DFT results

Task: estimate the transition-state theory on optB88-vdW//r²SCAN+rVV10 result for the reaction [CHO2]* + MoO2Cl2 → Cl* + [CHO2]MoO2Cl at a full inhibitor layer of HCOOH (bound by HCOOH + OH* → CHO2* + H2O; 4.1 per nm²) on amorphous SiO₂ with 4.1 OH/nm² (1.45 nm² cell, gas at 10 Pa) (remark: not checked against measurements; one patch of a glass that a learned potential made; the slab has a lower form; with estimated vibrations).
Answer: log10 of the rate coefficient for desorption of the gaseous product in s⁻¹ at 400 °C 13.1

Task: estimate the optB88-vdW//rev-vdW-DF2 result for the elementary step *N(CH₃)₂ + *HCOOH → *HN(CH₃)₂ + *HCOO on the Mo(110) surface (remark: the same calculation in rev-vdW-DF2 missed its lab check).
Answer: activation energy relative to the separately adsorbed reactants 0.75 eV

Q: What does r2SCAN meta-GGA give for antimony on the aluminum site (Sb_Al) in monoclinic ordered Sc₀.₁₂₅Al₀.₈₇₅N in Cm (an ordered alloy, on the 2a site with 4 N neighbours at a mean 1.91 Å)?
A: The local magnetic moment on the Sb atom in charge state -1, within its PAW sphere is 0.15 μ_B.

Q: What does PBEsol on HSE06 geometries give for the nitrogen–nitrogen complex (Nᵢ–N_C) in 4H-SiC in P6₃mc (4H polytype, charge +1, spin 1/2, on the quasi-cubic site of C, about Cs symmetry, nucleus: Si with 4 C at 1.80 to 1.88 Å, 1.8 Å from the atom with the most spin, mean of 2 alike)?
A: The net spin within the atom's Voronoi cell is 0.012 electrons.